With DFT (r2SCAN), we obtain for O at the N position in monoclinic Al7 B1 N8 (Cm) (ordered alloy, 2a site coordinated by 1 B and 3 Al at an average distance of 1.83 Å) (remark: may be far off, from a poor partition) a Bader charge of the O atom (defect charge +1) of -1.75 e.

With ωB97M-V//ωB97X-D3(BJ), we obtain for the dissociative (e,2e) reaction of gas-phase PH2(SH) leading to neutral PH(SH) and the H⁺ ion (remark: not checked against measurements) a thermochemical threshold energy at 0 K of 16.66 eV.

Calculations on the reaction Ru(CH2CHCHCH2)(PhEt)* → Ru(CH2CHCHCH)(PhEt)* + H* on Ru(10-15) (PhEt: ethylbenzene) with rev-vdW-DF2 (remark: this method puts whole depositions too far uphill) yield a reaction energy (each species adsorbed separately) of -1.65 eV.

With PBEsol with a finer k-mesh on r²SCAN+rVV10 geometries, we obtain for a shorted capacitor of wurtzite AlN (0001) between N-ended NbN(111) electrodes (8 cation planes thick, rock-salt NbN strained to fit the film, abrupt single-domain model) (remark: the same calculation in r2SCAN+rVV10 missed its lab check; an electrode reconstructed; includes any change in the interface's bonding) a change in the electron barrier on polarization switching (pointing away from the electrode minus toward it) of 0.79 eV.

Calculations on a Zn atom (bonded to 4 O; 3.47 Å from the defect) at interstitial H (charge -1; as a hydroxyl; nearest metals Zn at 2.5 Å, Zn at 2.6 Å, In at 2.6 Å, In at 2.8 Å and Ga at 2.8 Å) in a-InGaZnO (In:Ga:Zn = 2:1:1) with LAK on r²SCAN geometries (remark: such values missed their lab check; a learned potential made the glass; metals trap two of the electrons, and in HSE06 such forms are almost never as stable as charge +1; includes a lasting rearrangement of the glass; the sign means little, as η is near 1) yield a quadrupole coupling C_Q of ⁶⁷Zn of -27.6 MHz.

With DFT (PBEsol), we obtain for an individual Ir atom on the (111) surface of Ag (unreacted with the surface) (remark: the same calculation in r2SCAN+rVV10 missed its lab check) a binding energy against the free atom (positive if bound) of 3.86 eV.

With DFT (r2SCAN), we obtain for polar orthorhombic Hf0.5Zr0.5O2 (space group 29) with cation-site Ca at 3.12% and compensating O vacancies on 1.56% of the O sublattice ((111) thin film under -3% epitaxial strain, equal biaxial, one Zr16Hf15CaO63 SQS supercell, single-domain, Cartesian 1 along the longest lattice vector of the polar cell, 3 along +P with fluorite as the zero of polarization) (remark: not checked against measurements) an elastic constant C11 of 418 GPa, an elastic constant C22 of 409 GPa, an elastic constant C33 of 397 GPa, an elastic constant C23 of 139 GPa, an elastic constant C13 of 143 GPa and an elastic constant C12 of 177 GPa.

With transition-state theory on r²SCAN+rVV10, we obtain for MoO2Cl2 adsorbed on a full inhibitor layer of methoxytrimethylsilane (bound by SiMe3(OMe) → SiC4H11O* + ½ H2; 2.6 per nm²) on clean (110) facet of Mo (cell footprint 1.54 nm², gas pressure set to 10 Pa) (remark: not checked against measurements; with estimated vibrations) a log10 of the equilibrium fractional coverage by the intact molecule, ignoring reactions (400 °C) of 0.0.

Calculations on the reaction O-H* + Ru(acac)3 → O-Ru(acac)2* + Hacac (Ru(acac)3 = tris(acetylacetonato)ruthenium) at a full inhibitor layer of (dimethylamino)trimethylsilane (bound by SiMe3(NMe2) + H* → SiC3H9* + C2H7N; 2.8 per nm²), less one molecule per cell, on amorphous SiO2 with 4.1 OH/nm² (cell footprint 1.45 nm², gas pressure set to 10 Pa) with transition-state theory on HSE06-D3(BJ)//r²SCAN+rVV10 (remark: not checked against measurements; from a constrained structure, not a true saddle; one patch of a glass that a learned potential made; the slab has a lower form; the top may be a constrained point on the way into the layer; with estimated vibrations) yield a log10 of the reverse rate constant in s⁻¹ (250 °C) of 3.8 and a log10 of the reaction probability per collision (250 °C) of -20.6.

Calculations on an In atom (bonded to 5 O; to 6 O without the defect; 3.89 Å from the defect) at an O vacancy holding two H (charge 0; as two H on metals; the missing O was bonded to 1 In, 1 Ga and 1 Zn; nearest metals Zn at 2.6 Å, In at 2.6 Å, Ga at 2.7 Å, Zn at 2.9 Å and Zn at 3.2 Å) in low-density non-crystalline InGaZnO4 (mass density 5.53 g/cm³) with DFT (r2SCAN) (remark: not checked against measurements; a learned potential made the glass; with the core hole its sign may differ) yield an initial-state In 1s binding-energy shift (relative to its element's mean in the defect-free film) of -0.42 eV and an initial-state In 1s binding-energy shift (relative to the same atom without the defect) of -0.13 eV.

With HSE06 on r²SCAN+rVV10 geometries, we obtain for antipolar orthorhombic (Pbca) HfO2 with Nd on 18.8% of the cation sites and compensating vacancies on 4.69% of the O sites (stress-free, one quasi-random Hf26Nd6O61 cell) (remark: not checked against measurements; the polar phase is strongly distorted; the antipolar phase is strongly distorted) an energy relative to the polar Pca21 phase of 2.1 meV per formula unit.

With rev-vdW-DF2, we obtain for the bond scission of adsorbed HCN that gives CN* and H* on rhodium (111) (remark: not checked against measurements) a reaction energy (each species adsorbed separately) of 0.02 eV.

With ωB97M-V/SMD//B3LYP-D4, we obtain for the aqueous cleavage of the Zr-O bond of Zr(OH)2F-OZr(OH)3 (a cluster model of ZrO2) by F⁻ (3 further explicit waters, etchant at 1 mol/L, a path on which the metal first binds the new group) (remark: this method missed its lab check; the change with temperature is unreliable; the metal has fewer neighbors than in many solids, so may react far more easily than its film; the metal may hold too few waters; ωB97M-V's barriers on metals are below measured ones; forms with a further bridge, which can be much lower, were left out) a Gibbs energy barrier at 80 °C (largest rise from the reactants or any minimum reached first) of 57.5 kJ/mol and a log10 of the Eyring rate per bond in s⁻¹ (80 °C, 1 mol/L of etchant) of 4.4.

Calculations on the reaction HfCp(NMe2)3 → C11H22HfN3* + H* (by C-H scission; HfCp(NMe2)3 = (cyclopentadienyl)tris(dimethylamido)hafnium) at a full inhibitor layer of hexafluoroacetylacetone (enol) (bound by Hhfac → C5HO2F6* + ½ H2; 2.7 per nm²), less one molecule per cell, on clean (111) facet of Cu (slab cell with a surface area of 1.48 nm²) with rev-vdW-DF2//r²SCAN+rVV10 (remark: not checked against measurements; an unconfirmed saddle; the inhibitors move aside, over an unknown barrier) yield a transition-state energy (relative to the separated reactants) of -0.32 eV, an activation barrier (from the adsorbed state) of 0.59 eV and a shift of the transition-state energy by the inhibitor (inhibited less uninhibited surface, each at its best site) of 0.02 eV.

With r²SCAN+rVV10, we obtain for Ta_3 cluster on 1L-WS2 (unreacted with the surface) (remark: this method missed its lab check; rests on an intact structure that is metastable against reacting with the surface) an energy of the heaped or upright form less the flat-lying form of 1.40 eV.

With transition-state theory on optB88-vdW//r²SCAN+rVV10, we obtain for the reaction AlMe2(OiPr) → AlMe(OiPr)* + Me* (AlMe2(OiPr) = isopropoxodimethylaluminium) on clean (0001) facet of Co (cell footprint 0.84 nm², gas pressure set to 10 Pa) (remark: r2SCAN+rVV10 missed its lab check on sticking probabilities; no saddle was found; the product can fall back, so it assumes a further step that takes 1 s) a log10 of the net rate per site in s⁻¹, ignoring competing reactions (150 °C) of 4.4, a log10 of the net rate per site in s⁻¹, ignoring competing reactions (250 °C) of 3.1, a log10 of the net rate per site in s⁻¹, ignoring competing reactions (350 °C) of 0.2 and a log10 of the net rate per site in s⁻¹, ignoring competing reactions (450 °C) of -1.9.

With LAK + Boltzmann transport with a constant relaxation time, we obtain for rhombohedral ordered Na0.5Li2.5Sn2 (R3m) (geometry optimized at the r²SCAN level) (remark: the same calculation in r2SCAN missed its lab check on Hall coefficients for a constant mean free path) an ordinary weak-field Hall coefficient at 295 K (negative if electron-like) (field along a) of -11.6 ×10⁻¹⁰ m³/C, an ordinary weak-field Hall coefficient at 295 K (negative if electron-like) (field along c) of -7.93 ×10⁻¹⁰ m³/C and an ordinary weak-field Hall coefficient at 295 K (negative if electron-like) (averaged over directions) of -10.4 ×10⁻¹⁰ m³/C.

With transition-state theory on r²SCAN+rVV10, we obtain for an individual Mn adatom on monolayer graphene (remark: this method missed its lab check on barriers; the prefactor is assumed, and may be tenfold off; only a scale, as the barrier is under 3 kT) a rate per path of hopping in the easiest direction (250 °C) of 6.8e+11 s⁻¹ and a rate per path of hopping in the easiest direction (400 °C) of 1.6e+12 s⁻¹.

Calculations on gaseous ZnCpEt (name: (cyclopentadienyl)(ethyl)zinc) with ωB97M-V//ωB97X-D3(BJ) (remark: not checked against measurements) yield a vertical ionization energy of 8.56 eV and an adiabatic ionization energy (the cation is rearranged) of 8.13 eV.

Calculations on an O atom (bonded to 4 In at 2.12 to 2.35 Å) in a-InGaO (In:Ga = 1:1) (quenched structure 1, no defects) with HSE06 on r²SCAN geometries (remark: such values missed their lab check; a learned potential made the glass; the sign means little, as η is near 1) yield a quadrupole coupling C_Q of ¹⁷O of 2.76 MHz.

Calculations on Ge–O bond cleavage in Ge(OH)2F-OSiH3 (a cluster model of SiGe oxide) by HCl in aqueous solution (associative route in 1 M pre-associated etchant with 3 extra explicit solvent waters) with PBE0-D3(BJ)/SMD//B3LYP-D4 (remark: this method missed its lab check) yield a Gibbs energy of the reactant complex relative to the separated reactants (25 °C) of 14.0 kJ/mol, a Gibbs energy of the first transition state relative to the separated reactants (Ge-Cl forms, 25 °C) of 20.7 kJ/mol, a Gibbs energy of the first intermediate relative to the separated reactants (adduct, 25 °C) of 4.7 kJ/mol, a Gibbs energy of the second intermediate relative to the separated reactants (adduct, 25 °C) of 22.2 kJ/mol, a Gibbs energy of the third transition state relative to the separated reactants (Ge-O breaks, 25 °C) of 32.1 kJ/mol and a Gibbs energy of the product complex relative to the separated reactants (25 °C) of 15.3 kJ/mol.

With HSE06 on r²SCAN+rVV10 geometries, we obtain for Nb dopant on the Hf site at the 180° (100) domain wall in orthorhombic Pca2_1 HfO2 (no sign change of the tetragonal X2⁻ mode, polar layers in register, net charge +1, defect at fractional position (0, 0, 0) of the nonpolar parent, wall area 51 Å² per defect, wall migration by the shift-inside path (O stays in its cation tetrahedron)) (remark: not checked against measurements; depends on the cell's width) a barrier for the same area of wall without the defect of 0.337 eV.

With RPBE//rev-vdW-DF2, we obtain for the elementary step NH3(ads) + O(ads) → NH2(ads) + OH(ads) on tetragonal MoSi2(112) with Si termination (remark: not checked against measurements) a reaction energy (each species adsorbed separately) of -0.74 eV.

Calculations on the gas-phase dissociative electron attachment e⁻ + AlMe2(CF3) → AlMe(CF3)⁻ + CH3 with B2GP-PLYP-D3(BJ)//ωB97X-D3(BJ) (remark: not checked against measurements) yield a thermochemical threshold energy at 0 K of 1.85 eV.

Calculations on the gas-phase reaction BH3 → BH2 + H with r²SCAN-D4//PBE0-D3(BJ) (remark: not checked against measurements) yield a reaction enthalpy at 298 K of 421.3 kJ/mol.

With ωB97X-D3(BJ), we obtain for the gas-phase reaction MoH2Cp2 + SiH3NHSiH3 → MoH(N(SiH3)2)Cp2 + H2 (second reactant: a molecular model of an imide bridge; surface modeled: silicon nitride) an activation entropy at 298 K and 1 bar (from separated reactants, singlet path) of -180.5 J/(mol K) and a zero-point contribution to the activation enthalpy (from separated reactants, singlet path) of -8.2 kJ/mol.

With transition-state theory with Eckart tunneling on ωB97M-V//ωB97X-D3(BJ), we obtain for the gas-phase abstraction MoOCl3 + H → MoOCl2 + HCl (remark: not checked against measurements) a log10 of the rate constant in cm³ molecule⁻¹ s⁻¹ (100 °C, high-pressure limit) of -14.1, a log10 of the rate constant in cm³ molecule⁻¹ s⁻¹ (200 °C, high-pressure limit) of -13.4, a log10 of the rate constant in cm³ molecule⁻¹ s⁻¹ (300 °C, high-pressure limit) of -12.9 and a log10 of the rate constant in cm³ molecule⁻¹ s⁻¹ (400 °C, high-pressure limit) of -12.5.

Calculations on the reaction Ir(C2H4)* → Ir* + C2H4* on Ir(111) precovered with 3.9 I per nm² (1.03 nm² cell) with RPBE//rev-vdW-DF2 (remark: this method puts whole depositions too far uphill) yield a reaction energy (each species adsorbed separately) of 0.80 eV.

Calculations on Nb on Ge's site in diamond-cubic Ge (Fd-3m) with DD-RSH-CAM (remark: a charge may not be stable; a further charge may be stable; this method missed its lab check) yield a highest stable charge of 1 e and a lowest stable charge of -2 e.

With DFT (r2SCAN), we obtain for an O vacancy holding one H (charge +1) in a-InZnO (In:Zn = 1:1) (remark: not checked against measurements; a learned potential made the glass; without the cell's charged background, about 0.2 eV higher per unit of positive charge; with the core hole its sign may differ; some sites include a lasting rearrangement of the glass) an initial-state O 1s binding-energy shift (averaged over the O within 4 Å of the defect, relative to the same atoms without it, mean over 12 sites) of 0.09 eV, an initial-state O 1s binding-energy shift (averaged over the O within 4 Å of the defect, relative to the same atoms without it, lowest of 12 sites) of -0.04 eV and an initial-state O 1s binding-energy shift (averaged over the O within 4 Å of the defect, relative to the same atoms without it, highest of 12 sites) of 0.19 eV.

With ωB97M-V//ωB97X-D3(BJ), we obtain for gaseous W(CH3N(CH3)NH)Cl4 a ground-state spin multiplicity of 2.

With PBE0-D3(BJ)//ωB97X-D3(BJ), we obtain for the reaction NbF5(g) + Si2H6(g) → Nb(SiH3)F4(g) + SiH3F(g) (remark: not checked against measurements) a reaction enthalpy at 298 K of 38.3 kJ/mol.